Simulation summary

Within rev-vdW-DF2, Sb(SiMe3)3 adsorbed on bare Cu(111) (coverage 0.67 per nm², intact) is found to have a min. d(Sb–Cu), adsorbate Sb to surface Cu of 2.92 Å.